Simulation summary

Compound, System, Method, Remark, Result
"Y–Hf pair (neutral atoms, isolated)", lowest-energy spin-unrestricted solution found, scalar-relativistic ωB97M-V, unlike r2SCAN's, number of unpaired electrons (nα − nβ) at r = 1.6 Å 1; number of unpaired electrons (nα − nβ) at r = 2.4 Å 1
"Al–Pb pair (neutral atoms, isolated)", lowest-energy spin-unrestricted solution found, scalar-relativistic r2SCAN, -, number of unpaired electrons (nα − nβ) at r = 2 Å 1; number of unpaired electrons (nα − nβ) at r = 2.2 Å 3; number of unpaired electrons (nα − nβ) at r = 2.4 Å 3
"Te–W pair (neutral atoms, isolated)", lowest-energy spin-unrestricted solution found, scalar-relativistic r2SCAN, "spin-contaminated, so the true ground state's may differ", number of unpaired electrons (nα − nβ) at r = 0.45 Å 0.00; number of unpaired electrons (nα − nβ) at r = 1.6 Å 0.00; number of unpaired electrons (nα − nβ) at r = 1.8 Å 0.00; number of unpaired electrons (nα − nβ) at r = 2 Å 0.00
"Li–Nb pair (neutral atoms, isolated)", lowest-energy spin-unrestricted solution found, scalar-relativistic ωB97M-V, unlike r2SCAN's, number of unpaired electrons (nα − nβ) at r = 2 Å 4; number of unpaired electrons (nα − nβ) at r = 2.2 Å 4
"As–Cd pair (neutral atoms, isolated)", lowest-energy spin-unrestricted solution found, scalar-relativistic Hartree-Fock, unlike r2SCAN's, number of unpaired electrons (nα − nβ) at r = 0.35 Å 3; number of unpaired electrons (nα − nβ) at r = 2 Å 3; number of unpaired electrons (nα − nβ) at r = 2.2 Å 3
"Kr–Tl pair (neutral atoms, isolated)", lowest-energy spin-unrestricted solution found, scalar-relativistic r2SCAN, -, number of unpaired electrons (nα − nβ) at r = 1.4 Å 1; number of unpaired electrons (nα − nβ) at r = 1.5 Å 1; number of unpaired electrons (nα − nβ) at r = 1.6 Å 1; number of unpaired electrons (nα − nβ) at r = 1.8 Å 1; number of unpaired electrons (nα − nβ) at r = 2 Å 1; number of unpaired electrons (nα − nβ) at r = 2.2 Å 1
"Ti–Pt pair (neutral atoms, isolated)", lowest-energy spin-unrestricted solution found, scalar-relativistic r2SCAN, -, number of unpaired electrons (nα − nβ) at r = 0.3 Å 4; number of unpaired electrons (nα − nβ) at r = 0.35 Å 0.00; number of unpaired electrons (nα − nβ) at r = 0.4 Å 0.00; number of unpaired electrons (nα − nβ) at r = 0.45 Å 0.00; number of unpaired electrons (nα − nβ) at r = 0.5 Å 4; number of unpaired electrons (nα − nβ) at r = 0.6 Å 4
"Ca–Au pair (neutral atoms, isolated)", lowest-energy spin-unrestricted solution found, scalar-relativistic Hartree-Fock, unlike r2SCAN's, number of unpaired electrons (nα − nβ) at r = 0.45 Å 3